Computed values

- zinc-blende GaAs [F-43m], Cu on Ga's site next to N on As's site, charge -2, C3v symmetry: r2SCAN average N–Ga bond length (3 bonds of the defect N, 64-site supercell, single k-point) 1.998 Å, total spin magnetic moment 0 μB